Simulation summary

Au1 Br2 Cl1 K4 (space group P2/m, #10)
functional: r2SCAN meta-GGA
formation energy: -1.65 eV atom⁻¹

Co2 Cu1 Pt2 (space group Imm2, #44)
functional: DFT (PBEsol)
formation energy: 0.01 eV atom⁻¹

Ni1 Pt1 Ta5 Ti1 (space group Pmm2, #25)
functional: r2SCAN meta-GGA
formation energy: -0.32 eV atom⁻¹

Br2 Cl2 Cs2 Mg1 (space group I4/mmm, #139)
functional: DFT (PBEsol)
formation energy: -1.95 eV atom⁻¹